DFT results

We ran MACE-MPA-0 (machine-learned potential) on MnAgIn2Se4 (I-42m) and found that its isotropic shear modulus μ (Hill approximation) is 6.58 GPa, its Young's modulus (Voigt–Reuss–Hill average) is 18.58 GPa, its elastic stiffness constant C11 is 41.80 GPa, its elastic stiffness constant C12 is 32.45 GPa, its elastic stiffness constant C13 is 32.03 GPa and its elastic stiffness constant C33 is 41.93 GPa.

We ran MACE-MPA-0+D3(BJ) (machine-learned potential) on W2Mo3S6Se4 (Cm) and found that its isotropic shear modulus μ (Hill approximation) is 45.44 GPa, its Young's modulus (Voigt–Reuss–Hill average) is 112.4 GPa and its VRH Poisson's ratio is 0.237.

When MgCdSTe (Pmc21) is calculated with DFT (r2SCAN), the isotropic shear modulus μ (Hill approximation) is 15.51 GPa, the Young's modulus (Voigt–Reuss–Hill average) is 42.02 GPa, the VRH Poisson's ratio is 0.355, the longitudinal wave speed cL in a polycrystal is 4.019 km s⁻¹, the polycrystalline transverse sound velocity is 1.906 km s⁻¹ and the elastic Debye temperature θD is 208.2 K.

When HgAlBSnO6 (R3) is calculated with DFT-PBEsol, the isotropic shear modulus μ (Hill approximation) is 20.37 GPa, the Young's modulus (Voigt–Reuss–Hill average) is 56.06 GPa, the highest zone-center phonon frequency of the computed cell is 1103 cm⁻¹, the VRH Poisson's ratio is 0.376, the longitudinal wave speed cL in a polycrystal is 4.016 km s⁻¹ and the polycrystalline transverse sound velocity is 1.792 km s⁻¹.

We ran DFT-PBEsol on NaSr2Pb2B3N6 (Fmmm) and found that its isotropic shear modulus μ (Hill approximation) is 41.10 GPa, its Young's modulus (Voigt–Reuss–Hill average) is 105.4 GPa, its highest zone-center phonon frequency of the computed cell is 1659 cm⁻¹, its VRH Poisson's ratio is 0.282, its longitudinal wave speed cL in a polycrystal is 4.863 km s⁻¹ and its polycrystalline transverse sound velocity is 2.679 km s⁻¹.

We ran SevenNet-0 (machine-learned potential) on ScAuAg (P4/mmm) and found that its isotropic shear modulus μ (Hill approximation) is 24.96 GPa, its Young's modulus (Voigt–Reuss–Hill average) is 69.19 GPa, its elastic stiffness constant C11 is 117.1 GPa, its elastic stiffness constant C12 is 87.94 GPa, its elastic stiffness constant C13 is 88.94 GPa and its elastic stiffness constant C33 is 155.1 GPa.

When CoPd8 (I4/mmm) is calculated with MACE-MPA-0 (machine-learned potential), the isotropic shear modulus μ (Hill approximation) is 56.02 GPa, the Young's modulus (Voigt–Reuss–Hill average) is 149.8 GPa, the elastic stiffness constant C11 is 246.7 GPa, the elastic stiffness constant C12 is 77.86 GPa, the elastic stiffness constant C13 is 135.5 GPa and the elastic stiffness constant C33 is 190.0 GPa.

When CuHg2AlTe4 (Pmn21) is calculated with DFT-PBEsol, the isotropic shear modulus μ (Hill approximation) is 18.15 GPa, the Young's modulus (Voigt–Reuss–Hill average) is 48.38 GPa and the VRH Poisson's ratio is 0.333.